## amorphous InGaZnO4 (cooled at 270 K/ps), O atom (bonded to 3 In and 1 Zn at 1.89 to 2.32 Å), defect-free, quenched sample 4
LAK on r2SCAN geometries results
remark: such values missed their lab check; a learned potential made the glass
nuclear quadrupole coupling constant C_Q of ¹⁷O: 2.49 MHz